- hydroxylated α-Al2O3(0001), with 15.3 bridging OH per nm², Al atom (bonded to H and 2 C, and to O of the surface) of intact adsorbed AlHMe2, coverage 0.73 per nm²: r2SCAN ΔSCF on r2SCAN+rVV10 geometries (remark: its lab check passed, but had no case like this) Al 2p3/2 core-level shift with respect to the substrate line -0.44 eV, initial-state component of the Al 2p3/2 binding energy shift with respect to the substrate line -0.53 eV, relaxation contribution to the Al 2p3/2 chemical shift with respect to the substrate peak 0.09 eV